Computed values

| compound | space group | case | method | heat of formation [eV/atom] |
|---|---|---|---|---|
| hcp Tb | P63/mmc | NSP calculation | r²SCAN+D4 | 0.00 |